Within PBE, rhombohedral Co3IrSi4 (#146) (remark: doubtful: it includes the strain energy of another functional's geometry) is found to have a formation enthalpy of -0.56 eV/atom.

Within PBE+D3(BJ), Al4N3P (P-6m2) is found to have a formation enthalpy of -0.09 eV/atom.

trigonal Cu2SbBr (#156) was studied in PET-OMAD-S (machine-learned potential) (remark: doubtful: it includes the strain energy of another functional's geometry), where its formation enthalpy equals 0.00 eV/atom.

Within PBE, monoclinic Ru2PtIrSi4 (#6) is found to have a formation enthalpy of -0.66 eV/atom.

trigonal Ge2Sc2O5 (#164) was studied in LDA (remark: doubtful: it includes the strain energy of another functional's geometry), where its formation enthalpy equals -2.40 eV/atom.

Within PBE, orthorhombic InGa2N2As (#44) (remark: doubtful: it includes the strain energy of another functional's geometry) is found to have a formation enthalpy of -0.01 eV/atom.

Mg4Cr2Ag3 (C2/m) was studied in PBE, where its formation enthalpy equals 0.23 eV/atom.

Within optB86b-vdW, PtPdIr2Si4 (Pm) (remark: doubtful: it includes the strain energy of another functional's geometry) is found to have a formation enthalpy of -0.67 eV/atom.

Within r2SCAN, rhombohedral Na3H6NbO7 (#146) (remark: doubtful: it includes the strain energy of another functional's geometry) is found to have a formation enthalpy of -1.69 eV/atom.

Within SevenNet-0 (machine-learned potential), rhombohedral NaScF4 (sodium scandium tetrafluoride) (#166) is found to have a formation enthalpy of -3.51 eV/atom.

ZrTa2C3 (C2/m) (C2/m order) was studied in PBE, where its formation enthalpy equals -0.77 eV/atom.

Within PBE, Ta2Re2S7Se (P3m1) (remark: doubtful: it includes the strain energy of another functional's geometry) is found to have a formation enthalpy of -0.67 eV/atom.

ScGe2SbTe5 (P3m1) was studied in LDA, where its formation enthalpy equals -0.41 eV/atom.

monoclinic LiScBiNbO6 (#6) was studied in PBEsol, where its formation enthalpy equals -2.50 eV/atom.

Within PBEsol, δ-dinickel silicide is found to have a formation enthalpy of -0.62 eV/atom. As measured, it has a formation enthalpy of -132 kJ/mol, or -0.455 eV/atom (anti-PbCl2 type, low-temperature form, 298 K).

Within AM05, VRuN (I-4m2) (remark: doubtful: it includes the strain energy of another functional's geometry) is found to have a formation enthalpy of -0.49 eV/atom.